Calculated properties

Formula, Symmetry, System, Theory, Remark, Defect formation energy [eV]
C15 ZrFe2, -, "V_Fe^{×} defect, 24-atom cell, Fe-rich", PET-OMat-S (machine-learned potential), -, 2.59
GaAlN2, P3m1, "V_Al^{×} defect (site 3 of 3), 48-atom cell, from the pure elements", DFT (PBE), doubtful, 8.86
TiSi (titanium monosilicide), Cmmm, "V_Ti^{×} defect, 32-atom cell, Ti-rich", DFT (PBEsol), -, 1.72
Ga2AsP, P-4m2, "neutral Ga-on-P antisite, 32-atom cell, from the pure elements", DFT (PBE), doubtful, 2.09
SnGe7, I-42m, "neutral Ge vacancy (site 3 of 3), 32-atom cell, Sn-rich", revPBE, doubtful: it includes the strain energy of another functional's geometry, 1.78
MnPtSb, F-43m, "Pt_Sb^{×} defect, 24-atom cell, from the pure elements", WC, doubtful: it includes the strain energy of another functional's geometry, 1.73
IrNiAs, P4/nmm, "Ir_As^{×} defect, 24-atom cell, from the pure elements", MACE-MPA-0 (machine-learned potential), -, 1.68
Ta2VC3, I4/mmm, "Vac_C^{×} defect (next to 2 Ta and 4 V), 30-atom cell, from the pure elements", DFT (PBE), doubtful: it includes the strain energy of another functional's geometry, -0.20
Cu, Fm-3m, "neutral Cu interstitial, 27-atom cell, from the pure elements", PET-MAD-S 1.6 (machine-learned potential), -, 4.58
HfZrSe3Te, P3m1, "V_Se^{×} defect (site 3 of 3), 24-atom cell, from the pure elements", rev-vdW-DF2, -, 3.67
MgZnO2, Cm, "V_Mg^{×} defect (site 1 of 2), 36-atom cell, from the pure elements", DFT (PBEsol), -, 8.14
NaH, I4/mmm, "neutral H interstitial, under +1% of biaxial strain in the (001) plane, 32-atom cell, H-rich", DFT (PBE), -, 1.83